{"compound": "Si(100)-(2×1), with one H on each dimer atom", "system": "reaction Si-H* + Hf(MeCp)2Me(OMe) → Si-Hf(MeCp)2(OMe)* + CH4 (Hf(MeCp)2Me(OMe) = methoxo(methyl)bis(methylcyclopentadienyl)hafnium), 1.18 nm² cell", "method": "HSE06-D3(BJ)//r2SCAN+rVV10", "remark": "not checked against measurements; the gaseous product is hardly bound there", "reaction energy to the adsorbed products, relative to the separated reactants [eV]": -0.91}
{"compound": "surface reaction RuCl₄* + Zn* ⟶ RuCl₃* + ZnCl* on the Ru(0001) slab", "method": "RPBE//rev-vdW-DF2", "remark": "this method puts whole depositions too far uphill", "reaction energy relative to isolated adsorbed species, without coadsorbate interactions [eV]": 0.00}
{"compound": "formation of iPr-amd* and SiCl₃* from SiCl₃N(C(CH₃)(NCH(CH₃)₂))(CH(CH₃)₂)* on the CoSi₂(111) surface terminated by Si atoms", "system": "iPr-amd: N,N'-diisopropylacetamidinate", "method": "rev-vdW-DF2", "remark": "not checked against measurements; a lower, chelated state may have been missed", "reaction energy relative to isolated adsorbed species, without coadsorbate interactions [eV]": -1.60}
{"compound": "loss of the CH₃C(O)CHC(CH₂)O ligand from Rh(CH₃C(O)CHC(CH₂)O)* to the Rh(211) surface, leaving Rh*", "method": "RPBE//rev-vdW-DF2", "remark": "this method puts whole depositions too far uphill", "reaction energy relative to isolated adsorbed species, without coadsorbate interactions [eV]": 0.27}
{"compound": "reaction Al(CH3CH(CH2)CH3)(N(CH3)2)* → Al(CH3CH(CH2)CH3)* + N(CH3)2* on Al-terminated γ-TiAl(110)", "method": "rev-vdW-DF2", "remark": "this method puts whole depositions too far uphill", "reaction energy relative to isolated adsorbed species, without coadsorbate interactions [eV]": 0.21}
{"compound": "porous OSG (SiCOH) with CH3/Si = 2/3 (Si₂₇C₁₈O₄₅H₅₄ cell)", "system": "reaction Si-CH3 + HCl → Si-Cl + CH4 of one molecule with one Si-CH3 bond, at one 1.84 Å bond picked for a low product, with the attacked Si bonded to 3 O and 1 C, and the leaving C to 3 H and 1 Si at angles of 110°, 111° and 111° to the bond", "method": "PBE0-D3(BJ) on r2SCAN+rVV10 geometries", "remark": "the same calculation in r2SCAN+rVV10 missed its lab check on reaction energies; the glass is a bond-switching model", "reaction energy (relative to the gas-phase molecule and pristine glass, by-product in the gas phase, negative if exothermic) [eV]": -1.03}
{"compound": "the reaction AlH2* → AlH* + H* on Mo(110)", "method": "rev-vdW-DF2", "remark": "this method puts whole depositions too far uphill", "reaction energy relative to isolated adsorbed species, without coadsorbate interactions [eV]": -0.22}
{"compound": "elementary step CH₂CCH* → CH₂CC* + H* on β-Mo₂N(001) (Mo/N termination)", "method": "optB88-vdW//rev-vdW-DF2", "remark": "not checked against measurements; the program warned about an electronic state", "reaction energy relative to isolated adsorbed species, without coadsorbate interactions [eV]": -0.10}
{"compound": "amorphous HfO₂ surface with an OH density of 6.7 nm⁻²", "system": "reaction TiCl4 → TiCl3* + Cl*, 1.19 nm² cell", "method": "rev-vdW-DF2//r2SCAN+rVV10", "remark": "not checked against measurements; one patch of a glass that a learned potential made; other bonds change too", "reaction energy to the adsorbed products, relative to the separated reactants [eV]": -1.33}
{"compound": "a-Si₃N₄ with 4.3 NH₂/nm² and 4.3 NH/nm²", "system": "reaction N-H* + Ru(cymene)(chd) → N-Ru(cymene)(chd·H)* (Ru(cymene)(chd) = (1,3-cyclohexadiene)(p-cymene)ruthenium) at a full inhibitor layer of acetic acid (bound by AcOH + NH2* → C2H3O2* + NH3; 4.3 per nm²), less one molecule per cell,, 1.16 nm² cell", "method": "ωB97M-V//r2SCAN+rVV10", "remark": "not checked against measurements; a spectator ligand has slipped on or left its metal; its edge-sharing tetrahedra may be unusually reactive; one patch of a glass that a learned potential made; the slab has a lower form", "reaction energy to the adsorbed products, relative to the separated reactants [eV]": 0.17}
{"compound": "the reaction HiPr-amd* → iPr-amd* + H* on Si-terminated NiSi2(111)", "system": "HiPr-amd: N,N'-diisopropylacetamidine, iPr-amd: N,N'-diisopropylacetamidinate", "method": "rev-vdW-DF2", "remark": "not checked against measurements", "reaction energy relative to isolated adsorbed species, without coadsorbate interactions [eV]": -0.17}
{"compound": "the reaction AlH3(N(CH3)3)* → AlH3* + N(CH3)3* on Ni(111)", "method": "RPBE//rev-vdW-DF2", "remark": "this method puts whole depositions too far uphill", "reaction energy relative to isolated adsorbed species, without coadsorbate interactions [eV]": 1.15}
{"compound": "reaction Ni(iPr-amd)* → Ni(CH3CH(CH2)NC(CH3)NCH(CH3)CH3)* + H* on Al/Ni-terminated NiAl(110)", "system": "iPr-amd: N,N'-diisopropylacetamidinate", "method": "r2SCAN+rVV10//rev-vdW-DF2", "remark": "this method puts whole depositions too far uphill", "reaction energy relative to isolated adsorbed species, without coadsorbate interactions [eV]": 0.25}
{"compound": "hydroxylated m-ZrO₂(1̄11), bridging OH coverage 4.5 nm⁻²", "system": "reaction BuSH → SBu* + H* (by S-H scission; BuSH = butanethiol), 1.33 nm² cell", "method": "HSE06-D3(BJ)//r2SCAN+rVV10", "remark": "not checked against measurements", "annealed-surface reaction energy, separated reactants to adsorbed products [eV]": -1.59}
{"compound": "reaction Ru(EtCp)* + H* → Ru* + EtCpH* on Ru/Si-terminated CsCl-type RuSi(110)", "system": "EtCpH: 1-ethylcyclopentadiene", "method": "rev-vdW-DF2", "remark": "this method puts whole depositions too far uphill", "reaction energy relative to isolated adsorbed species, without coadsorbate interactions [eV]": 1.45}
{"compound": "CH₃I(ads) → CH₃(ads) + I(ads) on Si-terminated NbSi₂(101̄2)", "method": "rev-vdW-DF2", "remark": "not checked against measurements", "reaction energy relative to isolated adsorbed species, without coadsorbate interactions [eV]": -1.75}
{"compound": "clean tungsten (110) surface", "system": "reaction C6H6N* + H2O → aniline + OH* at a full inhibitor layer of aniline (bound by aniline → C6H6N* + ½ H2; 2.0 per nm²), 1.48 nm² cell", "method": "rev-vdW-DF2//r2SCAN+rVV10", "remark": "r2SCAN+rVV10 missed its lab check on layers' densities and losses", "reaction energy to the adsorbed products, relative to the separated reactants [eV]": -1.02, "ΔE, separated reactants → separated products [eV]": 1.46, "by-product desorption energy [eV]": 2.48}
{"compound": "the reaction CH3CC* → CH2CC* + H* on Si-terminated hexagonal MoSi2(10-11)", "method": "RPBE//rev-vdW-DF2", "remark": "not checked against measurements", "reaction energy relative to isolated adsorbed species, without coadsorbate interactions [eV]": 0.66}
{"compound": "decomposition of chemisorbed or physisorbed CHCHCHC to surface-bound CHCHCC and H on Al/Ir-terminated IrAl(110)", "method": "rev-vdW-DF2", "remark": "not checked against measurements", "reaction energy relative to isolated adsorbed species, without coadsorbate interactions [eV]": 0.03}
{"compound": "surface reaction NH₃* + I* ⟶ NH₂* + HI* on the Ir(111) slab", "method": "optB88-vdW//rev-vdW-DF2", "remark": "not checked against measurements", "reaction energy relative to isolated adsorbed species, without coadsorbate interactions [eV]": 2.05}
{"compound": "amorphous SiO₂ surface with an OH density of 4.1 nm⁻²", "system": "reaction [C2H3O2]* + WF6 → F* + [C2H3O2]WF5 at a full inhibitor layer of acetic acid (bound by AcOH + OH* → C2H3O2* + H2O; 3.4 per nm²), less one molecule per cell,, 1.45 nm² cell", "method": "ωB97M-V//r2SCAN+rVV10", "remark": "not checked against measurements; one patch of a glass that a learned potential made; the slab has a lower form", "reaction energy to the adsorbed products, relative to the separated reactants [eV]": -0.96, "ΔE, separated reactants → separated products [eV]": 0.04}
{"compound": "Ir(C₂H₄)* dissociation into Ir* and C₂H₄* on Si-terminated IrSi(011) (b < a < c setting)", "method": "optB88-vdW//rev-vdW-DF2", "remark": "this method puts whole depositions too far uphill", "reaction energy relative to isolated adsorbed species, without coadsorbate interactions [eV]": 0.62}
{"compound": "the reaction AlH3I* → AlH3* + I* on Cu(111)", "method": "rev-vdW-DF2", "remark": "this method puts whole depositions too far uphill; a bond is so stretched that an adsorbate may be little more than its pieces", "reaction energy relative to isolated adsorbed species, without coadsorbate interactions [eV]": -0.13}
{"compound": "AlN(0001) with a mixed 3:1 NH₂:NH₃ termination, one group on every top Al atom", "system": "reaction N-H* + Hf(MeCp)2Me(OMe) → N-Hf(MeCp)2(OMe)* + CH4 (Hf(MeCp)2Me(OMe) = methoxo(methyl)bis(methylcyclopentadienyl)hafnium), 1.00 nm² cell", "method": "rev-vdW-DF2//r2SCAN+rVV10", "remark": "not checked against measurements; the polar slab has an unscreened field", "reaction energy to the adsorbed products, relative to the separated reactants [eV]": 0.00, "ΔE, separated reactants → separated products [eV]": 0.24, "E(separated products) − E(separated reactants), with the surface annealed [eV]": 0.12, "by-product desorption energy [eV]": 0.24}
{"compound": "surface reaction TaCl₅_ads + Si_ads → TaCl₄_ads + SiCl_ads on Si-terminated TaSi₂(101̄2)", "method": "RPBE//rev-vdW-DF2", "remark": "this method puts whole depositions too far uphill", "reaction energy relative to isolated adsorbed species, without coadsorbate interactions [eV]": -0.43}
{"compound": "CH₂CHCH(ads) → CHCHCH(ads) + H(ads) on Al-terminated RuAl(100)", "method": "optB88-vdW//rev-vdW-DF2", "remark": "not checked against measurements", "reaction energy relative to isolated adsorbed species, without coadsorbate interactions [eV]": 0.03}
{"compound": "reaction Ti(N(CH3)2)2* → Ti(N(CH3)2)* + N(CH3)2* on N/Ti-terminated TiN(100)", "method": "RPBE//rev-vdW-DF2", "remark": "this method puts whole depositions too far uphill", "reaction energy relative to isolated adsorbed species, without coadsorbate interactions [eV]": 1.49}
{"compound": "the reaction Ti(CH3)Cl2* → TiCl2* + CH3* on Si-terminated C49-TiSi2(021) (axes a < c < b)", "method": "RPBE//rev-vdW-DF2", "remark": "this method puts whole depositions too far uphill; the surface itself rearranges", "reaction energy relative to isolated adsorbed species, without coadsorbate interactions [eV]": -0.91}
{"compound": "reaction Ta((CH3)3CNH)(NH3)* → Ta((CH3)3CNH)(NH2)* + H* on N-terminated ε-TaN(10-11)", "method": "RPBE//rev-vdW-DF2", "remark": "this method puts whole depositions too far uphill", "reaction energy relative to isolated adsorbed species, without coadsorbate interactions [eV]": -1.40}
{"compound": "the reaction SiCl3N(CH3)2* → SiCl2N(CH3)2* + Cl* on Si-terminated Mo3Si(110)", "method": "r2SCAN+rVV10//rev-vdW-DF2", "remark": "not checked against measurements; an adsorbed state has a lower form, perhaps behind a barrier", "reaction energy relative to isolated adsorbed species, without coadsorbate interactions [eV]": -1.03}
{"compound": "decomposition of chemisorbed or physisorbed CH₃CCH₂ to surface-bound CH₃CCH and H on Ni/Si-terminated NiSi(111)", "method": "RPBE//rev-vdW-DF2", "remark": "not checked against measurements", "reaction energy relative to isolated adsorbed species, without coadsorbate interactions [eV]": 0.10}
{"compound": "Ge(110):H (1 H per top Ge)", "system": "etch step (*Ge)(*GeH)GeF2 + F2(g) → (*Ge)GeF3 + *GeHF (F2 breaking the Ge-Ge chain bond; once the site has reacted with 1 HF), 1.36 nm² cell", "method": "rev-vdW-DF2//r2SCAN+rVV10", "remark": "not checked against measurements", "ΔE (separated reactants → product) [eV]": -5.54, "product energy relative to the separated reactants at the best site found [eV]": -5.81}